Calculated properties

Within PBEsol+DMFT, S3 Ti1 [#11] is found to have a largest lasting moment of a d shell in the paramagnet of 0.019 μB and a largest instantaneous moment of a d shell of 1.484 μB.
Al1 Cu2 Ga1 O4 [#164] (12 GPa) was studied in PET-OMAD-S (machine-learned potential), where its mean lattice thermal conductivity at 300 K equals 32.09 W/(m K), its lattice thermal conductivity across the c axis at 300 K equals 35.46 W/(m K), its lattice thermal conductivity along the c axis at 300 K equals 25.34 W/(m K) and its mean lattice thermal conductivity at 300 K with a single isotope of each element equals 32.56 W/(m K).
Within SOGGA, Au3 Mg2 W1 [#123] is found to have a volume of 16 Å³ per atom.
Within DFT (r2SCAN), Cu1 Pd3 W2 [#25] is found to have a volume of 14 Å³ per atom.
Within MACE-MPA-0 (machine-learned potential), Ta2 V3 [#69] is found to have a formation energy of 0.0 eV per atom.
Ge1 S4 Se4 Si3 [#1] was studied in DFT (PBEsol), where its static dielectric constant equals 9.
Within hybrid DFT (HSE06), In1 Pd1 Sr1 Zn2 [#44] is found to have a density of states within about 0.2 eV of the Fermi level of 0.477 states/eV per atom.
Within hybrid DFT (HSE06), Co2CrS4 [P-42m] (remark: doubtful) is found to have a computed band gap of 0.6 eV.
Within WC, In2 N1 Ti6 [#164] (same cell size and shape as Ti6Al2N) is found to have a density of states within about 0.2 eV of the Fermi level of 1.145 states/eV per atom.
Within MACE-MPA-0 (machine-learned potential), Pt1 W2 [#140] (remark: without LO-TO splitting) is found to have a highest zone-center phonon of 220 cm⁻¹.
Ga2 N4 Sc1 Y1 [#99] was studied in r2SCAN+D3(BJ)-ATM, where its formation energy equals -1.1 eV per atom.
Mg4Hg2Se4TeS [Cm] was studied in DFT (PBEsol), where its elastic Debye temperature equals 186.4 K.
Ge1 Si1 Ti1 [#65] was studied in rev-vdW-DF2, where its density of states within about 0.2 eV of the Fermi level equals 0.897 states/eV per atom.
Within DFT (PBEsol), Fr2 K6 Se1 Te3 [#42] (remark: without LO-TO splitting) is found to have a highest zone-center phonon of 127 cm⁻¹.
Within DFT (r2SCAN), Mg6 Ni1 Pd4 Pt1 [#139] (uniaxially strained by +1.6% along [001], zero transverse strain) is found to have a mean distance to the nearest neighbour of 2.724 Å, a shortest distance from Pt to its first shell of neighbours of 2.704 Å and a longest distance from Pt to its first shell of neighbours of 3.011 Å.
Within DFT (PBEsol), Bi2 Eu1 K3 S6 [#12] is found to have a magnetic moment of 0.5 μB per atom.
Within TPSS, Pd [Fm-3m] (+1.5% biaxial strain in the (111) plane, other dimensions held) is found to have a density of states within about 0.2 eV of the Fermi level of 2.285 states/eV per atom, a mean Fermi velocity of 2.811 10⁵ m/s, a Drude plasma energy (mean over directions) of 7.075 eV, a Drude plasma energy (in the basal plane) of 6.982 eV, a Drude plasma energy (along c) of 7.257 eV and a resistivity times mean free path, ρλ (mean over directions) of 4.379 10⁻¹⁶ Ω m². When unstrained Pd (Fm-3m) is measured, the plasma energy is 6.5 eV (crystalline, Drude fit), the plasma energy is 6.5 eV (crystalline, Drude range up to 0.16 eV, damping 0.16 eV, optical) and the plasma energy is 5.67 eV (from infrared Drude fit, optical).
H6 Mn1 Na3 [#148] was studied in DFT (PBEsol), where its lowest optical phonon at the zone centre (negative if imaginary) equals 19.58 cm⁻¹.
Al1 Ir1 S1 [#31] was studied in hybrid DFT (HSE06), where its computed smallest direct gap equals 1.605 eV.
C1 N1 V1 Zr1 [#109] was studied in DFT (PBEsol), where its volume equals 11 Å³ per atom.
Within optB88-vdW, Al6 Mo1 Ti4 W1 [#12] (uniaxial [010] strain of +0.8%) is found to have a density of states within about 0.4 eV of the Fermi level of 0.617 states/eV per atom.
Pd8 S1 Te1 [#81] (-2.4% (001) biaxial strain) was studied in HSE12s, where its computed band gap equals 0.0 eV.
Within SOGGA, InGaSb2 [P-4m2] (+3.6% shear strain between [110] and [001]) is found to have a lowest optical phonon at the zone centre (negative if imaginary) of 31.97 cm⁻¹.
Within HSE03, LaBiTiAlO6 [R3] is found to have a volume of 12 Å³ per atom.